Relaxed structures from a DFT study of WCl5 adsorbed on fluorinated rutile SnO2(110), with 4.7 terminal F and 4.7 bridging F per nm²

They can include metastable forms and reference structures, such as a clean host or a free molecule. Learned potentials proposed many of the starting structures, and made any amorphous part.

A slab (Cl5F24O84Sn48W, net moment 1 μB), relaxed in r2SCAN+rVV10 with the first 78 atoms held:
162
Lattice="11.7086 0 0 4.0184 10.9974 0 0 0 35" pbc="T T F"
F 2.622 1.834 5.001
F 5.241 3.667 5.001
F 7.865 5.499 5.001
F 10.487 7.33 5.001
F 13.108 9.16 5.001
F 4.019 10.996 5
F 7.162 0.92 5.77
F 9.783 2.751 5.77
F 12.404 4.586 5.769
F 3.317 6.419 5.77
F 5.939 8.251 5.77
F 8.559 10.085 5.769
Sn 11.705 0.003 6.897
Sn 2.618 1.837 6.897
Sn 5.239 3.67 6.898
Sn 7.86 5.502 6.898
Sn 10.481 7.336 6.897
Sn 13.102 9.168 6.897
O 9.626 0.186 7.003
O 4.697 1.655 7.011
O 12.247 2.019 7.004
O 7.318 3.487 7.01
O 3.159 3.853 7.006
O 9.939 5.321 7.011
O 5.781 5.686 7.006
O 12.559 7.154 7.012
O 8.402 7.519 7.005
O 3.473 8.987 7.01
O 11.023 9.352 7.005
O 6.094 10.82 7.011
Sn 5.851 0.004 7.1
Sn 8.472 1.837 7.101
Sn 11.093 3.67 7.098
Sn 13.714 5.503 7.1
Sn 4.627 7.336 7.1
Sn 7.248 9.169 7.099
O 7.161 0.921 8.353
O 9.782 2.755 8.352
O 12.402 4.587 8.352
O 3.316 6.42 8.352
O 5.937 8.254 8.352
O 8.558 10.087 8.352
O 11.704 0.006 8.982
O 2.617 1.838 8.983
O 5.239 3.671 8.984
O 7.86 5.503 8.984
O 10.481 7.336 8.983
O 13.102 9.17 8.983
Sn 1.308 0.92 10.277
Sn 3.929 2.753 10.277
Sn 6.55 4.586 10.278
Sn 9.171 6.419 10.278
Sn 11.792 8.252 10.277
Sn 14.413 10.085 10.277
O 9.217 0.771 10.363
Sn 7.162 0.921 10.416
O 5.106 1.071 10.364
O 11.839 2.604 10.364
Sn 9.783 2.753 10.415
O 7.727 2.903 10.363
O 2.751 4.437 10.364
Sn 12.404 4.586 10.414
O 10.348 4.736 10.364
O 5.373 6.27 10.362
Sn 3.317 6.42 10.415
O 12.969 6.569 10.362
O 7.994 8.103 10.363
Sn 5.938 8.252 10.415
O 3.882 8.402 10.363
O 10.614 9.936 10.362
Sn 8.559 10.085 10.415
O 6.503 10.235 10.362
O 11.706 0.004 11.594
O 2.618 1.837 11.595
O 5.239 3.671 11.595
O 7.86 5.504 11.595
O 10.482 7.336 11.595
O 13.102 9.169 11.594
O 7.162 0.92 12.453
O 9.794 2.76 12.461
O 12.406 4.587 12.466
O 3.317 6.419 12.465
O 5.937 8.251 12.466
O 8.549 10.077 12.461
Sn 11.705 0.004 13.63
Sn 2.619 1.837 13.63
Sn 5.24 3.67 13.63
Sn 7.86 5.502 13.631
Sn 10.482 7.336 13.63
Sn 13.103 9.169 13.629
Sn 5.844 -0.001 13.744
O 9.648 0.155 13.703
O 4.676 1.685 13.702
Sn 8.479 1.842 13.744
O 12.272 1.986 13.718
O 7.297 3.518 13.702
O 3.186 3.817 13.718
O 9.917 5.354 13.716
O 5.806 5.65 13.718
O 12.537 7.189 13.716
O 8.426 7.485 13.719
O 3.448 9.021 13.715
O 11.046 9.321 13.704
O 6.071 10.852 13.716
Sn 11.099 3.674 13.782
Sn 13.716 5.504 13.779
Sn 4.626 7.335 13.779
Sn 7.243 9.165 13.782
O 7.16 0.923 15.048
O 9.77 2.747 15.087
O 12.405 4.588 15.092
O 3.316 6.42 15.09
O 5.936 8.252 15.092
O 8.57 10.095 15.087
O 11.688 0.015 15.716
O 2.639 1.82 15.716
O 5.258 3.644 15.717
O 7.869 5.478 15.717
O 10.477 7.356 15.716
O 13.089 9.189 15.717
Sn 1.308 0.919 16.953
Sn 3.928 2.757 16.962
Sn 6.547 4.588 16.962
Sn 9.172 6.419 16.954
Sn 11.798 8.249 16.962
Sn 14.415 10.079 16.962
O 9.212 0.733 17.135
Sn 7.162 0.92 17.074
O 5.112 1.107 17.148
O 11.863 2.57 17.076
O 7.691 2.909 17.148
O 2.776 4.403 17.08
O 10.325 4.768 17.083
O 5.396 6.235 17.08
O 12.948 6.602 17.085
O 8.018 8.068 17.076
O 3.858 8.434 17.085
O 10.653 9.928 17.135
O 6.481 10.267 17.083
Sn 9.792 2.757 17.152
Sn 12.408 4.588 17.169
Sn 3.318 6.418 17.169
Sn 5.935 8.249 17.17
Sn 8.553 10.078 17.152
F 11.695 0.011 18.306
F 2.626 1.829 18.306
F 5.24 3.669 18.317
F 7.865 5.493 18.306
F 10.479 7.348 18.306
F 13.1 9.173 18.318
F 9.794 2.744 19.066
F 12.398 4.575 19.076
F 3.321 6.414 19.076
F 5.951 8.254 19.077
F 8.564 10.072 19.066
F 7.18 0.894 19.163
Cl 4.864 1.438 20.875
Cl 7.465 3.257 20.875
Cl 9.298 0.651 21.139
Cl 10.701 9.82 21.14
W 7.07 1.053 21.218
Cl 6.974 1.191 23.435

A slab (Cl5F24O84Sn48W, net moment 1 μB), relaxed in r2SCAN+rVV10 with the first 78 atoms held:
162
Lattice="11.7086 0 0 4.0184 10.9974 0 0 0 35" pbc="T T F"
F 2.622 1.834 5.001
F 5.241 3.667 5.001
F 7.865 5.499 5.001
F 10.487 7.33 5.001
F 13.108 9.16 5.001
F 4.019 10.996 5
F 7.162 0.92 5.77
F 9.783 2.751 5.77
F 12.404 4.586 5.769
F 3.317 6.419 5.77
F 5.939 8.251 5.77
F 8.559 10.085 5.769
Sn 11.705 0.003 6.897
Sn 2.618 1.837 6.897
Sn 5.239 3.67 6.898
Sn 7.86 5.502 6.898
Sn 10.481 7.336 6.897
Sn 13.102 9.168 6.897
O 9.626 0.186 7.003
O 4.697 1.655 7.011
O 12.247 2.019 7.004
O 7.318 3.487 7.01
O 3.159 3.853 7.006
O 9.939 5.321 7.011
O 5.781 5.686 7.006
O 12.559 7.154 7.012
O 8.402 7.519 7.005
O 3.473 8.987 7.01
O 11.023 9.352 7.005
O 6.094 10.82 7.011
Sn 5.851 0.004 7.1
Sn 8.472 1.837 7.101
Sn 11.093 3.67 7.098
Sn 13.714 5.503 7.1
Sn 4.627 7.336 7.1
Sn 7.248 9.169 7.099
O 7.161 0.921 8.353
O 9.782 2.755 8.352
O 12.402 4.587 8.352
O 3.316 6.42 8.352
O 5.937 8.254 8.352
O 8.558 10.087 8.352
O 11.704 0.006 8.982
O 2.617 1.838 8.983
O 5.239 3.671 8.984
O 7.86 5.503 8.984
O 10.481 7.336 8.983
O 13.102 9.17 8.983
Sn 1.308 0.92 10.277
Sn 3.929 2.753 10.277
Sn 6.55 4.586 10.278
Sn 9.171 6.419 10.278
Sn 11.792 8.252 10.277
Sn 14.413 10.085 10.277
O 9.217 0.771 10.363
Sn 7.162 0.921 10.416
O 5.106 1.071 10.364
O 11.839 2.604 10.364
Sn 9.783 2.753 10.415
O 7.727 2.903 10.363
O 2.751 4.437 10.364
Sn 12.404 4.586 10.414
O 10.348 4.736 10.364
O 5.373 6.27 10.362
Sn 3.317 6.42 10.415
O 12.969 6.569 10.362
O 7.994 8.103 10.363
Sn 5.938 8.252 10.415
O 3.882 8.402 10.363
O 10.614 9.936 10.362
Sn 8.559 10.085 10.415
O 6.503 10.235 10.362
O 11.706 0.004 11.594
O 2.618 1.837 11.595
O 5.239 3.671 11.595
O 7.86 5.504 11.595
O 10.482 7.336 11.595
O 13.102 9.169 11.594
O 7.161 0.921 12.461
O 9.784 2.753 12.46
O 12.404 4.587 12.461
O 3.315 6.42 12.461
O 5.936 8.255 12.46
O 8.558 10.087 12.46
Sn 11.704 0.005 13.626
Sn 2.619 1.839 13.627
Sn 5.239 3.671 13.63
Sn 7.86 5.504 13.63
Sn 10.481 7.336 13.63
Sn 13.101 9.168 13.628
O 9.649 0.153 13.703
O 4.674 1.689 13.701
O 12.271 1.986 13.703
O 7.295 3.522 13.701
O 3.184 3.821 13.7
O 9.916 5.354 13.703
O 5.804 5.654 13.701
O 12.536 7.186 13.702
O 8.425 7.486 13.701
O 3.448 9.02 13.703
O 11.046 9.318 13.701
O 6.07 10.854 13.706
Sn 5.85 0.005 13.774
Sn 8.472 1.838 13.771
Sn 11.095 3.671 13.773
Sn 13.714 5.503 13.775
Sn 4.625 7.336 13.771
Sn 7.249 9.17 13.772
O 7.164 0.919 15.078
O 9.784 2.752 15.078
O 12.406 4.585 15.084
O 3.314 6.423 15.083
O 5.936 8.252 15.076
O 8.559 10.085 15.08
O 11.699 0.006 15.702
O 2.619 1.849 15.701
O 5.239 3.675 15.705
O 7.86 5.505 15.706
O 10.483 7.334 15.707
O 13.097 9.164 15.706
Sn 1.31 0.922 16.93
Sn 14.407 10.085 16.94
Sn 3.931 2.758 16.951
Sn 6.55 4.589 16.951
Sn 9.17 6.42 16.951
Sn 11.788 8.251 16.955
O 9.239 0.739 17.088
O 5.079 1.105 17.062
O 11.859 2.566 17.077
O 7.705 2.938 17.069
O 2.777 4.409 17.085
O 10.328 4.769 17.079
O 5.393 6.24 17.077
O 12.943 6.599 17.09
O 8.018 8.072 17.067
Sn 5.941 8.252 17.147
O 3.86 8.44 17.079
O 10.638 9.905 17.08
O 6.476 10.269 17.065
Sn 7.156 0.925 17.153
Sn 9.78 2.757 17.151
Sn 12.405 4.584 17.162
Sn 3.315 6.423 17.16
Sn 8.558 10.088 17.159
F 0 0 18.291
F 2.614 1.834 18.289
F 5.241 3.671 18.294
F 7.86 5.504 18.293
F 10.478 7.335 18.297
F 13.105 9.168 18.299
F 7.131 0.946 19.062
F 9.786 2.761 19.066
F 12.415 4.532 19.075
F 3.318 6.464 19.074
F 5.959 8.256 19.059
F 8.538 10.1 19.066
Cl 12.176 1.832 20.813
Cl 3.76 8.994 20.843
Cl 9.352 0.36 20.919
W 15.43 10.994 21.777
Cl 5.777 10.592 22.701
Cl 10.566 0.185 23.832
